Simulation summary

Compound & Symmetry & Theory & ΔHf [eV per atom] \\
\hline
Ga2AlP3 & C222 & PET-MAD-S 1.6+D3(BJ) (machine-learned potential) & -0.6 \\
ZnHg5MgTe7 & R3m & DFT (r2SCAN) & -0.4 \\
PbBa2SrTeSe3 & Pm & optB88-vdW & -1.7 \\
Au10MoCr & C2/m & PET-OMat-S (machine-learned potential) & 0.1 \\
La2SbO2 & I4/mmm & SevenNet-l3i5 (machine-learned potential) & -2.7 \\
SnCu2Sb2 & R-3m & DFT (r2SCAN) & 0.2 \\
In2Co6CN & Fm-3m & DFT (PBEsol) & -0.1 \\
Hf3TiCN3 & Pmm2 & DFT (PBEsol) & -1.7 \\